First-principles data

We ran r2SCAN+D3(BJ) on GaAl5P5As (Cm) (-1% biaxial strain parallel to (001)) and found that its computed energy gap is 1.66 eV. We ran DD-RSH-CAM on CaAg2GeS4 (I222) (+1.5% uniaxial strain along [100], other dimensions held) and found that its computed energy gap is 1.79 eV.